First-principles data

SrYF5 (space group C2/c) by r²SCAN => incompressibility 83 GPa
Sr2Pt3AgZn4 (space group P-4m2) by r²SCAN => optical dielectric constant (real part, 633 nm) -10, absorptive part ε2 of the complex permittivity for 633 nm light 17
NbW4Mo5 (space group P4/mmm) by r²SCAN => incompressibility 281 GPa
Na4RhPu3S8 (space group R-3m) by r²SCAN => Rh–S nearest-neighbor distance 2.52 Å, Pu–S nearest-neighbor distance 2.76 Å, Na–S nearest-neighbor distance 2.86 Å
HfMo (space group Imma) by r²SCAN => cell volume per atom 18.4 Å^3/atom
HfZrZn2Ga2 (space group P-3m1) by r²SCAN => modulus of rigidity 85.9 GPa, elastic modulus (E) 210 GPa, Poisson's ratio σ 0.22, density 8.89 g/cm^3, bulk modulus (K) 124 GPa, universal anisotropic index 0.34
Mg2Ni5P3 (space group Cmc21) by r²SCAN => Ni–P nearest-neighbor distance 2.19 Å, Mg–P nearest-neighbor distance 2.50 Å, Mg–Ni nearest-neighbor distance 2.55 Å
GdB6 (space group Pm-3m) by r²SCAN => average interband ε₂ between 800 and 2500 nm 15